Simulation summary

| Formula | Symmetry | expt. | Method | Magnetic moment [μB per atom] |
|---|---|---|---|---|
| LaRhF7 | P21/c | - | r2SCAN meta-GGA | 0.00 |
| CrAlGe | Fdd2 | CrAlGe (TiSi2 type, orthorhombic, Fddd): saturation moment per atom 0.138 μB (5 K, Arrott plot) | r2SCAN meta-GGA | 0.00 |
| Am<sub>4</sub>ZrO<sub>10</sub> | R-3m | - | r2SCAN meta-GGA | 1.33 |
| Ba(VO)<sub>2</sub>(AsO<sub>4</sub>)<sub>2</sub> | Cc | - | r2SCAN+U | 0.00 |
| Rb<sub>5</sub>V<sub>2</sub>S<sub>6</sub> | C2/c | - | r2SCAN+rVV10 | 0.00 |
| Cs<sub>2</sub>Tl<sub>3</sub>OsO<sub>6</sub> | C2/m | - | r2SCAN meta-GGA | 0.08 |
| RbNaAlF<sub>6</sub> | P312 | - | r2SCAN meta-GGA | 0.11 |
| EuMg<sub>2</sub>OsH<sub>8</sub> | P-3m1 | - | r2SCAN meta-GGA | 0.58 |